Calculated properties

DFT-r2SCAN predicts that a Zn atom (bonded to 4 O; 3.79 Å from the defect) at an O vacancy (charge 0; the missing O was bonded to 2 In and 1 Ga; nearest metals In at 1.7 Å, In at 1.8 Å, Ga at 2.4 Å, Ga at 3.5 Å and In at 3.7 Å) in InGaZnO<sub>4</sub> quenched into the amorphous state at 270 K ps⁻¹ (remark: not checked against measurements; a learned potential made the glass; includes a lasting rearrangement of the glass; with the core hole its sign may differ) has an initial-state chemical shift of the Zn 1s binding energy from its mean in the defect-free film of -0.02 eV and an initial-state zinc 1s core-electron binding energy minus that of the same atom without the defect of -0.05 eV. DFT-r2SCAN gives a Zn atom (neighbours O at 1.94, 1.96 and 2.03 Å; H at 1.64 Å; nearest metal Zn at 2.79 Å; 1.64 Å from the defect) at an O vacancy holding two H (charge 0; as two H on metals; the missing O was bonded to 2 In and 2 Zn; nearest metals Zn at 1.9 Å, Zn at 2.3 Å, In at 2.4 Å, In at 2.6 Å and Zn at 2.7 Å) in amorphous indium zinc oxide with an atomic In:Zn ratio of 1:3 (remark: not checked against measurements; a learned potential made the glass; includes a lasting rearrangement of the glass; with the core hole its sign may differ) an initial-state chemical shift of the Zn 1s binding energy from its mean in the defect-free film of 0.61 eV and an initial-state zinc 1s core-electron binding energy minus that of the same atom without the defect of 0.56 eV.